{"compound": "Ga₂AlN₃", "space_group": "I-4m2, no. 119", "system": "-0.75% isotropic strain within the (110) plane", "method": "DFT-PBEsol", "remark": "without LO-TO splitting", "highest-frequency Γ mode without LO–TO splitting [cm-1]": 738}
{"compound": "Fe₂CoSi", "space_group": "C2/m, no. 12", "method": "DFT-HSE06", "computed band-gap energy [eV]": 0.0}
{"compound": "MoW₃Te₈", "space_group": "P-6m2, no. 187", "method": "rev-vdW-DF2", "average volume per atom [A^3/atom]": 29}
{"compound": "La₂Rh₄NiPdB₂", "space_group": "I4/mmm, no. 139", "system": "uniaxial strain ε = +1.5% along [001]", "method": "optB86b-vdW", "computed band-gap energy [eV]": 0.0}